Calculated properties

rev-vdW-DF2 run on BO(ads) on Ir(211) finished: shortest bond from adsorbate B to surface Ir = 2.13 Å, shortest bond from adsorbate O to surface Ir = 2.24 Å, B-O bond length within the adsorbate = 1.36 Å